Computed values

[ωB97X-D3(BJ)] SiHCl3 + In(CH3)3 → SiCl3CH3 + InH(CH3)2 ligand-exchange transition state in the gas phase, singlet-state reaction: r_In–H (forming bond) = 2.03 Å, Mayer bond index for the forming In-H bond = 0.20